First-principles data

crystal & system & functional & remark & result \\
\hline
P(CH$_{3}$)$_{2}$(ads) → PCH$_{3}$(ads) + CH$_{3}$(ads) on Al-terminated theta-CuAl$_{2}$(001) & - & rev-vdW-DF2 & not checked against measurements & energy of reaction with all species adsorbed separately -0.41 eV \\
Ge & C$_{\mathrm{Ge}}$–F$_{\mathrm{i}}$ pair, lowest-energy structure taken separately for each charge & HSE06 & - & trap level E$_{t}$ − E$_{v}$ (+1/-1) 0.27 eV; rate of change with pressure of E$_{T}$ − E$_{V}$ for the (+1/-1) level -31 meV/GPa; pressure dependence of the (+1/-1) level depth below E$_{C}$, d(E$_{C}$ − E$_{T}$)/dP 83 meV/GPa \\
(110) surface of RuAl with 1.0 terrace Cl per nm² & etch step *AlCl2 + *Cl → AlCl3(g) (the Al is an adatom, and takes Cl from the terrace), surface unit cell of 1.00 nm² & r²SCAN+rVV10 & not checked against measurements; r2SCAN+rVV10's magnetism here may be an artefact & ΔE$_{rxn}$ including desorption of the products 2.67 eV; reaction energy with the products still adsorbed 0.11 eV; desorption energy (E$_{des}$) of the gas-phase product 2.55 eV \\
F⁻-induced Si–H bond scission in the SiGe model cluster SiH$_{2}$(GeH$_{3}$)–H in water & 3 additional explicit water molecules, 1 M etchant, associative mechanism & DLPNO-CCSD(T)/CBS//B3LYP-D4 plus ωB97M-V/SMD solvation & this method missed its lab check; the change with temperature is unreliable & per-bond log10 TST rate (rate in s⁻¹) for 1 M etchant at T = 80 °C -7.0 \\